PBEsol run on palladium nickel germanide (Pd5NiGe3) [Amm2, No. 38], -0.8% (001) biaxial strain finished: N(E) within ~0.2 eV of E_F = 0.234 states/eV per atom, energy difference ΔE with respect to the unstrained lattice = 1.064 meV/atom, ⟨σ_∥⟩ (tension positive) = -1.459 GPa
MACE-MPA-0 (machine-learned potential) run on titanium iron indium arsenide (Ti2Fe4InAs) [R-3m, No. 166] finished: lowest optical phonon frequency at Γ (imaginary shown as negative) = 115.0 1/cm
PBE run on Fe4Co3Ni intermetallic [I4/mmm, No. 139], -2.4% (100) biaxial strain finished: net spin moment = 2.1 μB/atom
r2SCAN+D3(BJ) run on TiSiO4 (titanium orthosilicate) [P2, No. 3], +3% strain applied along the [001] axis finished: energy difference ΔE with respect to the unstrained lattice = 1.699 meV/atom, uniaxial stress (tension positive) = 1.328 GPa